Si-doped In2O3 (Ia-3, 9.5×10²⁰ cm⁻³, 3.12% of In sites substituted) (periodic array of neutral dopants, site beside 6 O, at the undoped r2SCAN lattice, site symmetry -3, no spin-orbit coupling) was studied in TASK on r²SCAN geometries (remark: the same calculation in HSE06 missed its lab check; another form is close in energy, and other methods may prefer it), where its band-filling shift of the absorption edge for as many electrons in the rigid bands of the dopant-free host equals 1.128 eV, its rigid-band conductivity effective mass of the pure host at the same free-electron density equals 0.397 m_e and its unscreened free-carrier plasma energy from rigid filling of the undoped host's conduction bands to the same electron concentration equals 1.82 eV.
gas-phase negative ion formation via e⁻ + YFCl2 → YFCl⁻ + Cl was studied in B2GP-PLYP-D3(BJ)//ωB97X-D3(BJ) (remark: not checked against measurements), where its thermodynamic energy threshold E_thr at 0 K equals 3.92 eV.
the reactant complex of the gas-phase reaction Ru(C6H6)(chd) + Si(O)(OSiH3)3 → Ru(cyclo[CH2CHCHCHCHCH])(C6H6) + Si(OH)(OSiH3)3 (doublet; second reactant: a molecular model of a non-bridging oxygen, which is an Si-O radical; surface modeled: silica; chd: 1,3-cyclohexadiene) was studied in PW6B95-D3(BJ)//ωB97X-D3(BJ) (remark: not checked against measurements), where its relative enthalpy at 298 K (vs. separated reactants) equals -202.3 kJ mol⁻¹.
rock-salt NbC (Fm-3m) was studied in rev-vdW-DF2, where its highest phonon wavenumber, LO-TO splitting not included equals 640 1/cm, its ZPE equals 0.069 eV atom⁻¹ and its lattice vibrational entropy at T = 298 K per mol of formula units equals 37.3 J/(mol K).
Within r²SCAN+rVV10 with HSE06 band edges, substitutional C on the Bi site in tellurobismuthite (Bi2Te3) (with the pure elements as reservoirs) (remark: not checked against measurements) is found to have a formation energy with the Fermi level at midgap of 4.80 eV and a most stable charge state with the Fermi level at midgap of 0.00 e.
the gas-phase ligand exchange Hf(N(CH3)2)4 + BH3 → HfH(N(CH3)2)3 + BH2N(CH3)2 was studied in transition-state theory with Eckart tunneling on ωB97M-V//ωB97X-D3(BJ) (remark: not checked against measurements; in ωB97M-V at 300 °C it's limited by collisions, so only an upper bound; overstated, as the saddle lies below the reactants; the pair may be trapped as a complex), where its log10(k∞/k_coll) at 100 °C equals 0.0, its log10(k∞/k_coll) at 200 °C equals 0.0, its log10(k∞/k_coll) at 300 °C equals 0.0 and its log10(k∞/k_coll) at 400 °C equals 0.0.
Within r²SCAN, Ga0.75Sc0.25N in the flat-layer P6_3/mmc-type hexagonal structure (planarity imposed), 4.17% of cation sites occupied by La (stress-free, one quasi-random Ga34Sc12La2N48 cell) (remark: not checked against measurements) is found to have an a-axis lattice constant of 3.454 Å and a c-axis lattice constant of 4.666 Å.
The initial uptake of MoCl5 after the inhibitor acetylacetone (enol) (100 Pa; a layer with a one-molecule gap in each cell wherever it stays) on a-Si3N4 (4.3 NH2/nm², 4.3 NH/nm²) vs. a-SiO2 (4.1 OH/nm²) (precursor at 10 Pa) was studied in transition-state theory on rev-vdW-DF2//r²SCAN+rVV10 (no better than guessing on published processes) (remark: this method missed its lab check on sticking probabilities; first steps on ideal surfaces, not a film's selectivity; one patch of a glass that a learned potential made; the slab has a lower form; this approach missed its lab check on selectivity; uptake on Si3N4 may be too high; uptake on SiO2 may be too low), where its lg of the rate of uptake on Si3N4 divided by the rate of uptake on SiO2, T = 250 °C equals 2.0 and its lg of the rate of uptake on Si3N4 divided by the rate of uptake on SiO2, T = 400 °C equals 2.0.
the reaction AlHCl* → AlH* + Cl* on Al/Ni-terminated NiAl(110) was studied in RPBE//rev-vdW-DF2 (remark: this method puts whole depositions too far uphill), where its reaction energy relative to isolated adsorbed species, without coadsorbate interactions equals 0.85 eV.
Within scalar-relativistic Hartree-Fock, an isolated pair of neutral Re and Bi atoms (lowest electronic state found, relative to the separate atoms) (remark: not checked against measurements) is found to have a pair potential V(r) at r = 1 Å of 374.5 eV and a pair potential V(r) at r = 1.1 Å of 244.0 eV.
Within optB86b-vdW, a 0°-aligned MoS2/MoS2 bilayer with both layers on AbA sites (under a vertical pressure of 0.5 GPa, sites lettered from the bottom, anions in capitals) (remark: not checked against measurements; sensitive to the choice of valence shells) is found to have an energy (enthalpy) difference with respect to the AbA BcB configuration of 84.98 meV per unit cell and an interlayer spacing d (between the facing atomic planes) of 3.567 Å.
Ag single atom on a free-standing 1H-WS2 monolayer with a single O-for-S substitution in the top S layer was studied in r²SCAN+rVV10 (remark: this method missed its lab check), where its binding energy at the most stable site, relative to the free atom (positive = bound) equals 0.75 eV, its ETS − E_free atom for penetration through the sheet equals 6.36 eV, its energy relative to bulk Ag at its deepest site equals 2.42 eV, its ETS for penetration vs. bulk Ag equals 9.53 eV, its ΔE_min (ref. adatom on pristine sheet) equals -0.04 eV and its energy relative to an adatom on the pristine sheet at the transition state for passing through equals 7.07 eV.